Simulation summary

bare (100) face of TiN, reaction Mo(CO)6 → Mo(CO)5* + CO* at a full inhibitor layer of ethanethiol (bound by EtSH → C2H5S* + ½ H2; 5.0 per nm²), supercell area of 1.78 nm²
functional: optB88-vdW//r2SCAN+rVV10
remark: not checked against measurements
ETS − E(separated reactants): 1.68 eV
TS energy on the inhibited surface relative to that on the uninhibited surface, each at its best site: 2.50 eV
reaction energy with the products still adsorbed, referenced to the separated reactants: 0.42 eV